Computed values

Formula; Space group; Case; Theory; Remark; Result
Si–Ge oxidation by HO₂⁻(aq) in SiGe modeled as the Si(GeH₃)(OH)₂-GeH₃ cluster; -; stepwise oxidation mechanism, 3 additional explicit waters, etchant concentration 1 mol/L; r2SCAN-D4/SMD//B3LYP-D4; "this method missed its lab check; the change with temperature is unreliable; ωB97M-V's barriers for Ge and SiGe are far above those from measured etch rates"; base-10 logarithm of the per-bond Eyring rate in s⁻¹ at 80 °C and an etchant concentration of 1 mol L⁻¹ 6.8
amorphous Ga-Zn oxide (Ga:Zn = 1:5); -; "Ga atom (bonded to 4 O; 3.91 Å from the defect) at interstitial H (charge -1; as a hydroxyl; nearest metals Zn at 2.5 Å, Zn at 2.6 Å, Zn at 2.7 Å, Zn at 3.0 Å and Zn at 3.0 Å)"; HSE06 on r2SCAN geometries; "such values missed their lab check; a learned potential made the glass; it may ionize in a larger cell; metals trap two of the electrons, and in HSE06 such forms are almost never as stable as charge +1"; C_Q (e²qQ/h) of ⁷¹Ga 10.8 MHz
the gas-phase reaction Zr(N(CH3)2)4 + cyclo[OSiH2OSiH2] → Zr(OSiH2OSiH2N(CH3)2)(N(CH3)2)3; -; "second reactant: a molecular model of a siloxane ring of two Si; surface modeled: silica"; ωB97M-V//ωB97X-D3(BJ); -; "κ_Eckart (highest TS, 100 °C) 1; κ_Eckart (highest TS, 200 °C) 1; κ_Eckart (highest TS, 300 °C) 1; κ_Eckart (highest TS, 400 °C) 1"
a-SiO₂ (4.1 OH/nm²); -; "reaction O-[C4H12NSi]* + Hf(MeCp)2Me(OMe) → O-Hf(MeCp)2(OMe)* + [C4H12NSi]Me (Hf(MeCp)2Me(OMe) = methoxo(methyl)bis(methylcyclopentadienyl)hafnium) at a full inhibitor layer of bis(dimethylamino)dimethylsilane (bound by SiMe2(NMe2)2 + H* → SiC4H12N* + C2H7N; 2.1 per nm²), 1.45 nm² supercell"; ωB97M-V//r2SCAN+rVV10; "not checked against measurements; one patch of a glass that a learned potential made; the slab has a lower form"; "reaction energy to the adsorbed products, relative to the separated reactants -0.46 eV; overall energy change of reaction from isolated reactants to isolated products -0.40 eV"
gas-phase reaction CH2CHNH2 → CH2CH + NH2; -; -; a collision-limit estimate on ωB97M-V//PBE0-D3(BJ) with Lindemann falloff; not checked against measurements; log10 of the upper limit to the rate constant in s⁻¹ at 300 °C in 100 Pa of N₂ -21.2
peroxide-type STH defect (q = +2) in a-InGaZnO (In/Ga/Zn = 2/1/3); -; within a few Å of a VBM O site, initial bond lengths: O–Zn 1.93 Å, O–In 2.04 and 2.07 Å; HSE06 (relaxed in HSE06); "a learned potential made the glass; not checked against measurements, and a related check on crystals missed; one site in one model"; effective electron correlation energy (U) -0.25 eV
zinc-blende InP; F-43m; Ti on In's site, with the pure elements as reservoirs; r2SCAN+rVV10 with HSE06 band edges; not checked against measurements; "formation energy with the Fermi level at midgap -0.27 eV; equilibrium charge state for a mid-gap Fermi level 1 e"
the reaction Ti(N(CH3)2)2* + H* → Ti(N(CH3)2)* + HN(CH3)2* on Si-terminated C54-TiSi2(111); -; -; r2SCAN+rVV10//rev-vdW-DF2; "the same calculation in rev-vdW-DF2 missed its lab check; the saddle is only one stage's, and another may be higher; DFT didn't follow the whole path"; ETS − EIS, with the reactants adsorbed separately as the initial state 1.07 eV
α-gallium(III) oxide; -; Sn_Ga, q = +1, defect density 1×10²⁰ cm⁻³, without phonon-carrier scattering, orientational average; PBEsol (partly with r2SCAN force constants) + T-matrix and Boltzmann transport; "the same calculation in r2SCAN missed its lab check on dopants that give free carriers; the defect's scattering is probably a little low"; "phonon thermal conductivity degradation (T = 300 K) 3.9 %; Δ(1/κ) at 300 K 2.6 m K/kW"
InGaZnO₄ in the amorphous state; -; "O atom (bonded to 1 In, 1 Ga and 2 Zn; 3.43 Å from the defect) at an O vacancy (charge 0; the missing O was bonded to 2 Ga and 1 Zn; nearest metals Ga at 2.3 Å, Zn at 2.7 Å, Ga at 3.1 Å, Ga at 3.2 Å and Zn at 3.5 Å)"; LAK on r2SCAN geometries; "such values missed their lab check; a learned potential made the glass; includes a lasting rearrangement of the glass"; ¹⁷O quadrupolar coupling constant C_Q 2.87 MHz
an O vacancy with added N near the interface of amorphous Al2O3 on amorphous InGaZnO4; -; 1.4 Å into the amorphous Al2O3 from interface 2; HSE06; "one site in one model; the glass itself may hold the carrier; this method missed its lab check"; (0/-1) charge transition level above the a-InGaZnO₄ VBM 2.17 eV
free-standing (010) slab of monoclinic (P21/c) HfO₂ with 2 cation layers; -; before adsorption; r2SCAN+rVV10; "the same calculation in HSE06 missed its lab check; it may have no barrier to the lower form; only metastable; the k-mesh can miss a band edge"; ionization energy from the bulk VBM averaged over both surfaces 7.41 eV
zinc-blende ZnSe; F-43m; B on Zn's site, charge +1, no free-carrier scattering, 1e20 defects/cm³; r2SCAN + T-matrix and Boltzmann transport; "this method missed its lab check on dopants that give free carriers; the defect's scattering is probably a little low"; "κL at 200 K 21.1 W m-1 K-1; κL at 400 K 10.7 W m-1 K-1; κL at 600 K 6.99 W m-1 K-1"
Si (silicon); -; (In_Si–Zn_Si) defect complex, charge 0, spin 1/2, about Cs symmetry, nucleus: Si with 3 Si at 2.33 to 2.37 Å and 1 Zn at 2.38 Å, with the most spin, mean of 2 alike; PBEsol on HSE06 geometries; the cell is far too small for this state; net unpaired spin inside the atomic Voronoi polyhedron 0.073 electrons
O-precovered Ru(0001) (11.8 O per nm²) with adsorbed CH₂C(C)C(C)CH₂O; -; surface cell area 1.02 nm²; rev-vdW-DF2; -; "Bader charge on the adsorbate (net) -0.94 e; change in work function due to adsorption -1.30 eV; wavenumber of the stiffest harmonic adsorbate mode 3156 cm-1"
the gas-phase reaction Zr(NMe2)3(O2CH) → ZrH(NMe2)3 + CO2; -; -; transition-state theory on PBE0-D3(BJ); "not checked against measurements; the saddle lies below the separated products"; "log10(k∞/s⁻¹) at 200 °C -6.5; log10(k∞/s⁻¹) at 300 °C -3.0; log10(k∞/s⁻¹) at 400 °C -0.5"